{"compound": "Zn₂₂.₁Hf₇.₁Sn₆.₇In₅.₈O₅₈.₃ glass", "method": "r²SCAN+rVV10", "remark": "a learned potential made the glass", "mean Born charge (Hf) [e]": 4.84, "mean Born charge (In) [e]": 3.32, "mean Born charge (O) [e]": -2.21, "mean Born charge (Sn) [e]": 4.03, "mean Born charge (Zn) [e]": 2.18}